Computed values

| Formula | Symmetry | Case | Functional | Remark | Result |
|---|---|---|---|---|---|
| Ti3SiC2 | P63/mmc | Be migration by the vacancy mechanism, on Si's site, paired with a vacancy of Si | optB86b-vdW on r2SCAN geometries | the same calculation in r2SCAN missed its lab check; diffusion in real samples may be far faster | Q with thermal equilibrium vacancies (relative to bulk Si) 3.13 eV |
| amorphous ternary oxide containing indium and zinc in a mole ratio of 2 to 1 | - | O atom (of a hydroxyl; neighbours Zn at 2.06 Å (which has 4 O), In at 2.23 Å (6 O), In at 2.31 Å (6 O); H at 0.980 Å; 0.98 Å from the defect) at interstitial H (charge +1; as a hydroxyl; nearest metals In at 2.6 Å, Zn at 2.6 Å, In at 2.7 Å, In at 3.1 Å and In at 3.2 Å), broadening width 1 eV, energies corrected to reproduce the experimental peak in ZnO | LAK with a full core hole on r2SCAN geometries | such values missed their lab check; a learned potential made the glass; includes a lasting rearrangement of the glass | O K-edge onset energy (σ = 0.25 Mb) 533.54 eV; O K-edge XAS centroid (528–548 eV) 539.37 eV; X-ray energy at which the O K-edge absorption has its only peak 538.0 eV |
| Sn-doped InSb (F-43m, 4.5×10²⁰ cm⁻³, 3.12% of In sites substituted) | - | ordered doping with neutral centers, lattice parameters constrained to undoped r2SCAN+rVV10 values, excluding spin-orbit coupling | r2SCAN | not checked against measurements | rigid-band EF − E_CBM of the pure host at equal electron concentration 0.942 eV; rigid-band density of states at the Fermi level of the undoped host at the same electron concentration 2.6e+21 per eV per cm³ |
| reaction Mo(CH2CHCH2)Cp(CO)2* → Mo(CH2CHCH2)Cp(CO)* + CO* on Mo(321) precovered with 1.8 CH2CHCH2 per nm² | - | 1.67 nm² surface supercell | harmonic transition-state theory on rev-vdW-DF2 | this method missed its lab check on clean surfaces' barriers; the layer rearranges into a higher form than its reference, and a lower one may exist; the search may have missed a lower arrangement of the layer; may be too fast, as any rise to the separated fragments isn't counted | log10 γ (reaction probability per gas-phase collision with the surface, no blocking by the layer, 300 °C) 0.0 |